DFT results

## Zr4Hf4C4N (C2/m)
r2SCAN results
mean Hf–neighbor distance (3 nearest neighbors): 2.266 Å
mean Zr–neighbor distance (3 nearest neighbors): 2.302 Å

## Zr2Hf4S3 (P-1)
r2SCAN results
mean Hf–neighbor distance (3 nearest neighbors): 2.589 Å

## Co2Zr2HfSc2 (P1)
r2SCAN results
mean Hf–neighbor distance (3 nearest neighbors): 2.608 Å